Within r2SCAN+rVV10, AgBaS₄Ta (P2₁/m) is found to have a nearest-neighbour Ta–S distance of 2.27 Å, a nearest-neighbour Ag–S distance of 2.50 Å and a nearest-neighbour Ba–S distance of 3.13 Å.
Within r2SCAN+U, FeNi₂O₆Ta (R3) is found to have a nearest-neighbour Ta–O distance of 1.92 Å, a nearest-neighbour Fe–O distance of 1.94 Å and a nearest-neighbour Ni–O distance of 2.03 Å.
Cl₆Na₂PuTl (R3) was studied in r2SCAN+rVV10, where its nearest-neighbour Na–Cl distance equals 2.72 Å, its nearest-neighbour Pu–Cl distance equals 2.73 Å and its nearest-neighbour Tl–Cl distance equals 3.09 Å.
Within r2SCAN+rVV10, Cs3LiTh2Se6 (C2/m) is found to have a nearest-neighbour Th–Se distance of 2.92 Å, a nearest-neighbour Li–Se distance of 2.98 Å and a nearest-neighbour Cs–Se distance of 3.56 Å.
Within r2SCAN, In₄IrRh₂ (R-3m) is found to have a nearest-neighbour Rh–In distance of 2.71 Å and a nearest-neighbour Ir–In distance of 2.80 Å.
Within r2SCAN+rVV10, BiPRb₂Yb₂ (P4mm) is found to have a nearest-neighbour Yb–P distance of 2.86 Å, a nearest-neighbour Yb–Bi distance of 3.16 Å, a nearest-neighbour Rb–Bi distance of 3.59 Å and a nearest-neighbour Rb–P distance of 3.73 Å.
Within r2SCAN, TiTaPd6 (P4/mmm) is found to have a smallest palladium–palladium separation d_min of 2.76 Å, a nearest-neighbour Ta–Pd distance of 2.76 Å and a nearest-neighbour Ti–Pd distance of 2.78 Å.
AlCa₂Cu₃Zn₄ (P-4m2) was studied in r2SCAN, where its nearest-neighbour Cu–Zn distance equals 2.43 Å, its nearest-neighbour Zn–Al distance equals 2.52 Å and its nearest-neighbour Ca–Zn distance equals 3.13 Å.
NaPuGe2Br8 (P-1) was studied in r2SCAN+U, where its nearest-neighbour Ge–Br distance equals 2.47 Å, its nearest-neighbour Pu–Br distance equals 2.86 Å and its nearest-neighbour Na–Br distance equals 2.90 Å.
Ti6Os7Al16 (Fm-3m) was studied in r2SCAN, where its nearest-neighbour Os–Al distance equals 2.48 Å and its nearest-neighbour Ti–Al distance equals 2.79 Å.
Within r2SCAN+rVV10, BaBr₉Cs₃Pb₂ (P-3m1) is found to have a nearest-neighbour Pb–Br distance of 2.93 Å, a nearest-neighbour Ba–Br distance of 3.13 Å and a nearest-neighbour Cs–Br distance of 3.81 Å.
Cd₂LaPd (Cmcm) was studied in r2SCAN, where its nearest-neighbour Pd–Cd distance equals 2.85 Å and its nearest-neighbour La–Pd distance equals 2.87 Å.
Within r2SCAN, AlPt₄Y₂Zn₃ (P-4m2) is found to have a nearest-neighbour Pt–Zn distance of 2.46 Å, a nearest-neighbour Pt–Al distance of 2.53 Å and a nearest-neighbour Y–Zn distance of 3.10 Å.
AuMgSn₂Sr (I-4m2) was studied in r2SCAN, where its nearest-neighbour Au–Sn distance equals 2.83 Å, its nearest-neighbour Mg–Sn distance equals 2.83 Å and its nearest-neighbour Sr–Sn distance equals 3.56 Å.
Within r2SCAN+rVV10, AgPS4 (P-1) is found to have a nearest-neighbour P–S distance of 2.03 Å and a nearest-neighbour Ag–S distance of 2.37 Å.
Within r2SCAN+U, Ag₃CoO₈Pd₃ (C2/m) is found to have a nearest-neighbour Co–O distance of 1.92 Å, a nearest-neighbour Pd–O distance of 2.02 Å and a nearest-neighbour Ag–O distance of 2.28 Å.
Mg5Rh3 (Cmmm) was studied in r2SCAN, where its nearest-neighbour Mg–Rh distance equals 2.63 Å and its smallest magnesium–magnesium separation d_min equals 2.73 Å.
Within r2SCAN+rVV10, MgNSn (C2/m) is found to have a nearest-neighbour Mg–N distance of 2.05 Å and a nearest-neighbour Sn–N distance of 2.09 Å.
Within r2SCAN+rVV10, Ag₃AsF₈ (C222) is found to have a nearest-neighbour As–F distance of 1.72 Å and a nearest-neighbour Ag–F distance of 2.12 Å.
B₃Fe₁₀Zr (Fm-3m) was studied in r2SCAN, where its nearest-neighbour Fe–B distance equals 2.13 Å and its nearest-neighbour Zr–Fe distance equals 2.57 Å.
Within r2SCAN, BiCm₃O₇ (Cmcm) is found to have a nearest-neighbour Bi–O distance of 2.10 Å and a minimum Cm–O interatomic distance of 2.29 Å.
Within r2SCAN, As₂CoLaNi (P4/nmm) is found to have a nearest-neighbour Ni–As distance of 2.38 Å, a nearest-neighbour Co–As distance of 2.43 Å and a nearest-neighbour La–Co distance of 3.15 Å.
NdS₆Sm₂Tl₃ (C2/m) was studied in r2SCAN+rVV10, where its nearest-neighbour Sm–S distance equals 2.81 Å, its nearest-neighbour Nd–S distance equals 2.84 Å and its nearest-neighbour Tl–S distance equals 3.21 Å.
Within r2SCAN, CuPdO3 (Cmc21) is found to have a nearest-neighbour Cu–O distance of 1.93 Å and a nearest-neighbour Pd–O distance of 2.01 Å.